[rev-vdW-DF2] the reaction SiCl2F* → SiCl2* + F* on Si-terminated C49-TiSi2(021) (axes a < c < b) (remark: this method missed its lab check): activation energy (Ea) relative to the adsorbed reactant state = 0.74 eV
[r2SCAN+rVV10] wurtzite Al0.83Sc0.17N with 16.7% Y on the cation sublattice, relaxed lattice parameters and positions (zero stress), one Al32Sc8Y8N48 SQS, no configurational averaging: mass density ρ = 3.750 g cm⁻³, effective polar phonon frequency perpendicular to the c axis = 571 cm-1, effective frequency of polar phonons polarized along c = 475 cm-1
[optB88-vdW//rev-vdW-DF2] SiBr2 adsorbed on Si-terminated ZrSi2(021) (axes c < a < b) (remark: the same calculation in rev-vdW-DF2 missed its lab check; some starts fell apart, so it may be short-lived): adsorbate binding energy (negative = attractive) = -2.33 eV, formation energy E_f with respect to gaseous HBr, SiH4 and H2 = -2.60 eV
[PBE0-D3(BJ)/SMD//B3LYP-D4 with no outer waters] reaction [Hf(OH)4(H2O)2] + NH3 ⇌ [Hf(NH3)(OH)4(H2O)] + H2O in aqueous solution (remark: not checked against measurements, and ωB97M-V/SMD's mean absolute error on binding constants is 8.1 log units): logarithm of the equilibrium constant (log_10 K) at 25 °C = 3.4
[PBEsol] monoclinic HfO2, Mn interstitial defect (Mn_i), lowest-energy structure on the migration pathway (remark: not checked against measurements): relaxation volume ΔV_rel of the +2 charge state, Fermi energy at the valence band edge = 6.0 Å³, defect relaxation volume in charge state +2 at EF = E_CBM = 9.0 Å³
[HSE06-D3(BJ)//r2SCAN+rVV10 with a CCSD(T) cluster correction] SiO2(0001) (α-quartz, 9.7 geminal SiOH/nm²), etch step (*O)2SiF2 + CHF3(g) → (*O)SiF3 + *OCHF2 (CHF3 breaking the Si-O back bond), simulation box with 1.44 nm² in-plane area (remark: r2SCAN+rVV10 missed its lab check on barriers): forward barrier from the adsorbed state = 3.27 eV, TS energy relative to isolated reactants = 2.98 eV, reverse activation barrier = 1.36 eV
[r2SCAN ΔSCF on r2SCAN+rVV10 geometries] bare NiSi(010), in the setting Pnma, whose b is the shortest axis, surface Si atom (bonded to 4 Ni and Si, and to N of the adsorbate; 0.1 Å above the adsorbate-free surface's top heavy atom) beside intact adsorbed SiH(NMe2)3, coverage 0.89 per nm² (remark: its lab check passed, but had no case like this; the thin slab distorts; the surface is metastable, as it has a lower form; at best metastable, as a reacted form is lower): EB(Si 2p3/2) (EF = 0, calibrated to one experimental line) = 100.07 eV, Si 2p3/2 core-level shift with respect to the substrate line = 0.50 eV, Si 2p3/2 BE shift from the substrate line (initial-state part only) = 0.39 eV, final-state component of the Si 2p3/2 CLS (referenced to the substrate line) = 0.11 eV
[CCSD(T)//PBE0-D3(BJ)] gas-phase reaction ZrCl4(AsH3) → ZrCl4 + AsH3 (remark: not checked against measurements): bond dissociation enthalpy (BDE) at 298 K = 28.8 kJ/mol
[harmonic transition-state theory on rev-vdW-DF2] MoO2Cl2* + SiI3* → MoO2Cl* + SiClI3* step on the (112) surface of tetragonal MoSi2 with Si termination (remark: this method missed its lab check on barriers; close to its periodic image, so may depend on the cell's size; only an estimate, as no saddle converged): log10 of the site-normalized forward rate constant in s⁻¹ at unit coverages, 200 °C = 1.4, log10 of the site-normalized forward rate constant in s⁻¹ at unit coverages, 300 °C = 3.3, log10 of the site-normalized forward rate constant in s⁻¹ at unit coverages, 400 °C = 4.7
[B3LYP-D4/C-PCM] TS2 for HF-assisted Si–Ge hydrolysis of Si(GeH3)(OH)2-GeH3 (SiGe cluster model) in water, 3 further explicit waters, etchant at 1 mol/L, direct path with no adduct; at this point: 2 H transfers: Si-Ge bond distance (bond to the leaving group) = 4.128 angstrom, imaginary frequency magnitude = 1053 cm-1
[HSE06 ΔSCF on r2SCAN+rVV10 geometries] β-Si3N4(0001) surface with 6.0 NH2 and 6.0 NH groups per nm², N atom (in C7H13HfN2; bonded to 2 H and Hf; donating an H bond to N) of the adsorbed product of the step N-Hf(C5H5)(NMe2)2* + NH3 → N-Hf(C5H5)(NH2)(NMe2)* + HNMe2 (earlier: HfCp(NMe2)3 binds at N-H and loses NMe2 as HNMe2), surface concentration Γ = 0.67 nm⁻² (remark: not checked against measurements; the product may have lower forms): N 1s BE shift from N with 3 bonded H neighbors in NH3 vapor = -4.13 eV
[r2SCAN ΔSCF on r2SCAN+rVV10 geometries] hydroxylated α-Al2O3(0001), with 15.3 bridging OH per nm², C atom (in C13H17HfO; bonded to H, 2 C and Hf; C-C 1.45 to 1.46 Å, C-Hf 2.49 Å) of the adsorbed product of the step O-H* + Hf(MeCp)2Me(OMe) → O-Hf(MeCp)2(OMe)* + CH4, coverage 0.73 per nm² (remark: not checked against measurements; the product may have lower forms): core-level C 1s binding-energy shift (relative to C bonded to H, 2 C and Hf in gaseous Hf(MeCp)2Me(OMe), 1.42, 1.42 and 2.50 Å from its heavy neighbours) = -2.80 eV, initial-state part of the C 1s shift (relative to C bonded to H, 2 C and Hf in gaseous Hf(MeCp)2Me(OMe), 1.42, 1.42 and 2.50 Å from its heavy neighbours) = -1.96 eV, final-state (screening) part of the C 1s shift (relative to C bonded to H, 2 C and Hf in gaseous Hf(MeCp)2Me(OMe), 1.42, 1.42 and 2.50 Å from its heavy neighbours) = -0.84 eV